Simulation summary

We ran HSE06 on Fe on Zr's site in monoclinic ZrO2 in P21/c (charge +2, spin 3, about C1 symmetry, nucleus: Zr with 7 O at 2.04 to 2.28 Å, 3.13 Å from the atom with the most spin) (remark: hardly checked against measurements for such a metal; the isotropic part is numerically unsure by about 3 MHz; the isotropic part lacks core polarization) and found that its ⁹¹Zr isotropic hyperfine coupling constant is -2.52 MHz.